DFT results

crystal & symmetry & case & method & D(E) averaged from about 0.4 eV below to about 0.4 eV above EF [states/eV per atom] & degree of spin polarisation around EF [%] & total spin magnetic moment of the cell [μB] & largest local spin magnetic moment μ_spin [μB] \\
\hline
Ba3Hf2MoO9 & #164 & neutral O vacancy (next to 1 Hf and 1 Mo), 30-atom cell & SCAN+rVV10 & 0.196 & 64.40 & 4.665 & 1.963 \\